| compound | symmetry | case | method | remark | result |
|---|---|---|---|---|---|
| ZnTe | F-43m | Sb on Zn's site, in its lowest form at each charge | HSE06 | not checked against measurements | isotropic principal value of the elastic dipole (positive if it expands the crystal) (charge +2, Fermi level at the valence band top) 9.2 eV |
| indium phosphide | - | substitutional Tc impurity at the In site, ground-state configuration in each charge state | r2SCAN | - | isotropic principal value of the elastic dipole (positive if it expands the crystal) (charge +2, Fermi level at the valence band top) -3.3 eV |
| zinc selenide | - | substitutional Co impurity at the Zn site, ground-state configuration in each charge state | DD-r²SCAN | not checked against measurements | isotropic principal value of the elastic dipole (positive if it expands the crystal) (charge 0) -0.3 eV |
| gallium arsenide | - | substitutional Pd impurity at the Ga site, ground-state configuration in each charge state | HSE06 | the spin is unsure | isotropic principal value of the elastic dipole (positive if it expands the crystal) (charge 0) 0.0 eV |